Simulation summary

Calculations on a neutral Sb-on-Cd antisite defect (Sb$_{\mathrm{Cd}}$) in tetragonal KCdSb (space group P4/nmm) (24-atom cell, from the pure elements) with DFT (LDA) (remark: doubtful: it includes the strain energy of another functional's geometry) yield a ΔE$_f$ of 1.04 eV.
Calculations on a neutral S vacancy (next to 3 Mo) in MoNbS2Se2 (space group P3m1) (24-atom cell, from the pure elements) with PBEsol+D3(BJ)-ATM+SOC (remark: doubtful: it includes the strain energy of another functional's geometry) yield a ΔE$_f$ of 3.93 eV.
With DFT-PBEsol, we obtain for a neutral C interstitial defect (C$_{\mathrm{i}}$) in trigonal ordered W$_{0.5}$Mo$_{0.5}$N (space group P3m1) (32-atom cell, from the pure elements) a ΔE$_f$ of 7.45 eV.
With rSCAN, we obtain for a neutral As-site vacancy (V$_{\mathrm{As}}$) (next to 4 Al) in trigonal GaAl$_2$As$_3$ (space group P3m1) (24-atom cell, from the pure elements) (remark: doubtful: it includes the strain energy of another functional's geometry) a ΔE$_f$ of 4.34 eV.